{"compound": "AlB2-type manganese diboride", "space_group": "P6/mmm", "system": "Cd_Mn, 1 out of 8", "method": "DFT-HSE06", "ΔE_sub [eV]": 3.9}
{"compound": "Hf₄Zr₃N₈", "space_group": "C2/m", "system": "Sc_Zr (site 2 of 2), 1 out of 6", "method": "r2SCAN+D3(BJ)", "remark": "doubtful: it includes the strain energy of another functional's geometry", "ΔE_sub [eV]": -0.5}